First-principles data

At the r2SCAN+D3(BJ)-ATM+SOC level, the (311) face of L12 Pt$_3$Sn (space group Pm-3m, #221) (slab thickness = 6.0 Å) (remark: doubtful: it includes the strain energy of another functional's geometry) shows a surface energy of 1.87 J/m2.